Compound	Space group	System	Functional	Average relative linewidth ⟨Γ/ω⟩ at 750 K from the r2SCAN phonon Boltzmann equation [%]	Relative coherence contribution to the lattice thermal conductivity at 750 K (BTE, r2SCAN) [%]
NiTeO<sub>4</sub>	#14	temperature: 750	Boltzmann equation in r2SCAN	2.83	6.56